C15 NaAu2 was studied in GGA-PBE, where its lattice constant a equals 7.936 Å, its density equals 11.08 g/cm³, its mean distance to the nearest neighbour equals 2.967 Å, its shortest distance from Na to its first shell of neighbours equals 3.290 Å and its longest distance from Na to its first shell of neighbours equals 3.436 Å. Measurements on it find a = 7.81 Å (Cu2Mg type (C15)). Within GGA-PBE, FeMnTe2 (space group P-3m1, #164) (-1% [0001] uniaxial strain) is found to have a theoretical band gap of 0.00 eV.